| compound | symmetry | system | functional | result |
|---|---|---|---|---|
| CsCl-type nickel monosilicide | - | (221)-oriented surface, nonmagnetic calculation | r²SCAN | surface energy γ 0.53 J/m^2 |
| CeP2O7 | P212121 | - | r2SCAN+U | density 3.16 g/cm3; energy relative to competing phases -11 meV per atom |
| monoclinic NaNbS6 | No. 9 | - | r2SCAN+rVV10 | magnetic moment per atom 0.00 μB per atom |
| tetragonal Mn3FeZnAl3 | No. 99 | (104)-oriented surface | r²SCAN | surface energy γ 1.52 J/m^2 |
| trigonal AlVO4 (aluminum orthovanadate) | No. 152 | - | r2SCAN+U | calculated band gap E_g 4.01 eV |
| L12 Ni3Ge | No. 221 | (221)-oriented surface | r2SCAN+rVV10 | workfunction 4.70 eV |
| Na5Mg10In4GaTe20 | I-4 | - | r2SCAN+rVV10 | magnetic moment per atom 0.00 μB per atom |
| triclinic PdWO4 | No. 2 | (11-1)-oriented surface, on: cation | r2SCAN+U | H2O adsorption energy at a metal or metalloid cation site -0.99 eV; NH3 adsorption energy at a metal or metalloid cation site -1.31 eV; relative energy of adsorption ΔE_ad(H2O) − ΔE_ad(NH3) at a surface metal or metalloid ion 0.33 eV |